WC gives Zr₂CaBaO₆ (P4/mmm) an average electron effective mass of 0.49 mₑ.